Calculated properties

r²SCAN gives Y3MgFe8 (R3m) an average volume of yttrium atoms by Bader partitioning of 15.1 Å^3, an average volume of magnesium atoms by Bader partitioning of 6.5 Å^3 and an average volume of iron atoms by Bader partitioning of 17.8 Å^3.
r²SCAN predicts that CaIrZn$_{11}$ (C2/m) has an average volume of calcium atoms by Bader partitioning of 13.5 Å^3, an average volume of iridium atoms by Bader partitioning of 21.5 Å^3 and an average volume of zinc atoms by Bader partitioning of 15.0 Å^3.
r²SCAN gives LiErW$_2$O$_8$ (P2/c) an average volume of lithium atoms by Bader partitioning of 3.4 Å^3, an average volume of erbium atoms by Bader partitioning of 12.6 Å^3, an average volume of tungsten atoms by Bader partitioning of 9.0 Å^3 and an average volume of oxygen atoms by Bader partitioning of 13.7 Å^3.
r2SCAN+rVV10 predicts that La4AsP2 (Cmcm) has an average volume of lanthanum atoms by Bader partitioning of 25.9 Å^3, an average volume of arsenic atoms by Bader partitioning of 37.8 Å^3 and an average volume of phosphorus atoms by Bader partitioning of 31.9 Å^3.
r2SCAN+rVV10 predicts that Cs2Ac2ZrSe6 (C2/m) has an average volume of cesium atoms by Bader partitioning of 39.7 Å^3, an average volume of actinium atoms by Bader partitioning of 26.1 Å^3, an average volume of zirconium atoms by Bader partitioning of 13.9 Å^3 and an average volume of selenium atoms by Bader partitioning of 40.5 Å^3.
r²SCAN predicts that Sc$_4$Cu$_2$AuAl (R$\bar{3}$m) has an average volume of scandium atoms by Bader partitioning of 11.7 Å^3, an average volume of copper atoms by Bader partitioning of 22.2 Å^3, an average volume of gold atoms by Bader partitioning of 31.0 Å^3 and an average volume of aluminum atoms by Bader partitioning of 24.3 Å^3.
r²SCAN gives chalcopyrite BeSiN$_2$ (I$\bar{4}$2d) an average volume of beryllium atoms by Bader partitioning of 1.5 Å^3, an average volume of silicon atoms by Bader partitioning of 3.1 Å^3 and an average volume of nitrogen atoms by Bader partitioning of 14.3 Å^3.
r²SCAN predicts that CaIrAl$_2$ (Cmcm) has an average volume of calcium atoms by Bader partitioning of 14.4 Å^3, an average volume of iridium atoms by Bader partitioning of 40.9 Å^3 and an average volume of aluminum atoms by Bader partitioning of 12.6 Å^3.